Calculated properties

formula; case; theory; remark; result
clean (110) facet of RuAl; ordered monolayer of the phosphonic acid C8H19O3P (R-PO(OH)2 → RPO3* + H2, R = octyl), 3.19 molecules/nm², 2 per cell; optB88-vdW on rev-vdW-DF2 geometries; "not checked against measurements; r2SCAN+rVV10's magnetism here may be an artefact; noisy by about 0.05 eV"; work function of the uncoated surface 4.92 eV
amorphous oxide of In and Ga in the atomic ratio 1:2; "O atom (bonded to 3 In; 3.80 Å from the defect) at interstitial H (charge +1; as a hydroxyl; nearest metals Ga at 2.4 Å, In at 2.6 Å, In at 2.7 Å, In at 2.9 Å and Ga at 3.1 Å)"; LAK on r2SCAN geometries; "such values missed their lab check; a learned potential made the glass"; quadrupole coupling C_Q of ¹⁷O 4.88 MHz
sinoite (disilicon dinitride oxide); P(Si)-P(Si), charge 0, C1 symmetry, local vibrational mode: the highest of 2, mainly a stretch of N-P; RPBE at r2SCAN's lattice; its lab check passed, but had no case like this; harmonic wavenumber 1271 cm-1
ZB gallium arsenide; Ir(Ga) center, total magnetic moment 0 μB for q = +2 and 1 μB for q = +1; DFT-r2SCAN; such energies were too low in their lab check; "vertical emission energy if radiative (electron capture at charge +2) 0.80 eV; vertical photoionization energy (hole release from charge +2) 0.15 eV"
hydroxylated wurtzite ZnO(0001), with 5.6 bridging OH per nm²; "surface Zn atom (bonded to 4 O; 1.3 Å below the adsorbate-free surface's top heavy atom; one of 2 alike) beside the adsorbed product of the step O-ZnEt* + N2O → O-Zn(OEt)* + N2 (earlier: ZnEt2 binds at O-H and loses Et as C2H6), coverage 0.92 per nm²"; HSE06 ΔSCF on r2SCAN+rVV10 geometries; "its lab check passed, but had no case like this; the slab has an unscreened polarization field; the slab's own field lowers the top's lines by roughly 0.2 eV against the substrate's; its calibration, in a metal, may not carry over; the product may have lower forms"; core-level Zn 2p3/2 binding energy (from the vacuum level of the adsorbate-free surface, calibrated to one measured line) 1024.53 eV
amorphous oxide of Ga and Zn in the atomic ratio 5:1; "O atom (bonded to 3 Ga; 2.79 Å from the defect) at an O vacancy holding one H (charge +1; as H on metal; the missing O was bonded to 3 Ga; nearest metals Ga at 1.6 Å, Ga at 1.9 Å, Ga at 2.3 Å, Ga at 3.2 Å and Ga at 3.6 Å)"; DFT-r2SCAN; "such values missed their lab check; a learned potential made the glass; includes a lasting rearrangement of the glass"; "quadrupole coupling C_Q of ¹⁷O 5.81 MHz; field-gradient asymmetry η 0.33"
amorphous InGaZnO4 with 6.9 OH per nm²; "band of the bend of OH bonded to two Zn (the lower in wavenumber of 2 such; one mode per cell) at the reacting site after the step O-H* + O-AlCl2* → (O)2AlCl* + HCl (earlier: AlCl3 monomer binds at O-H and loses Cl as HCl), 1.2 nm² cell"; DFT-PBEsol; "not checked against measurements; one small patch, and a learned potential made the glass; other bonds also changed, which the equation doesn't show; the product may have lower forms; rough, from few k-points"; infrared intensity (per cell, summed over both in-plane directions) 220 km/mol
acid hydrolysis of the Ge–O bond in Ge(OH)3-OSiH3 (a cluster model of SiGe oxide) with aqueous H3O⁺; 1 extra explicit H2O, 1 M etchant, associative mechanism; PBE0-D3(BJ)/SMD//B3LYP-D4; "this method missed its lab check; in ωB97M-V/SMD it lies below a neighboring minimum, so is no barrier from that side; with so few waters the separated reactants lie too high, so the etchant seems too reactive"; "Gibbs energy of the first transition state relative to the separated reactants (Ge-O forms and H transfer, 25 °C) 53.7 kJ/mol; Gibbs energy of the second transition state relative to the separated reactants (H transfer, 25 °C) 50.6 kJ/mol"
(001) surface of anatase TiO2, initially clean, following adsorption of 0.8 HBr nm⁻²; simulation cell with a 1.28 nm² cross-section parallel to the surface; HSE06//r2SCAN+rVV10; "a rebuilt layer, which a real surface needn't reach; the starting surface has a lower form"; shift of the vacuum level from the unmodified surface (against the potential deep in the slab) 0.60 eV
V_N–2H complex near the Al2O3/Al0.25Ga0.75N(0001) interface; at a depth of 1.5 Å in Al0.25Ga0.75N, measured from interface 1 between its Ga face (0001) and Al2O3; DFT-r2SCAN; "one site in one model; its depth differs with its charge; this method missed its lab check"; "Ga-H bond length (charge state +3) 1.806 Å; harmonic Ga-H stretch wavenumber (charge state +3) 1047 cm-1; harmonic Ga-D stretch wavenumber (charge state +3) 746 cm-1; anharmonic Ga-D stretch wavenumber (charge state +3) 729 cm-1"
monoclinic gallium oxide; Hf(Ga)-V(Ga), charge 0, spin 1, on the Ga site with 4 O at a mean 1.84 Å and the Ga site with 4 O at a mean 1.84 Å, about C2h symmetry, nucleus: Ga with 6 O at 1.92 to 2.08 Å, 1.98 Å from the atom with the most spin, mean of 4 alike; r2SCAN on HSE06 geometries; -; "quadrupole coupling eQVzz/h of ⁶⁹Ga 11.9 MHz; net spin on the atom (in its Voronoi cell) -0.007 electrons"
the reaction N2H4* → NH2NH* + H* on Mo(110) precovered with 1.7 C6H6 per nm²; 1.75 nm² cell; r2SCAN+rVV10//rev-vdW-DF2; the same calculation in rev-vdW-DF2 missed its lab check on clean surfaces' barriers; "activation barrier from the adsorbed reactant 0.48 eV; reverse activation barrier from the separately adsorbed products 1.90 eV"